crystal; space group; case; functional; remark; result
quartz (silicon dioxide); #154; (Mg_Si–B_Si) defect complex, charge 0, spin 1/2, about C1 symmetry, nucleus: O with 1 O at 1.33 Å and 1 Mg at 2.12 Å, part of the defect and with the most spin; r2SCAN on HSE06 geometries; -; "quadrupole coupling eQVzz/h of ¹⁷O 17.6 MHz; net spin on the atom (in its Voronoi cell) 0.632 electrons"
bare Cu2O(111); -; ordered monolayer of the phosphonic acid C7H9O3P (R-PO(OH)2 → RPO3H* + H*, R = benzyl, H* on a surface anion); rev-vdW-DF2; "this kind of calculation missed its lab check; a non-stoichiometric surface may be more stable; at one density or more, not every molecule is bonded to the surface; at one density or more, protons moved, so the layer isn't quite the equation's product; at one density or more, includes a rearrangement of the surface"; packing density with the lowest energy per molecule (out of 3.23 and 4.84) 3.23 molecules/nm²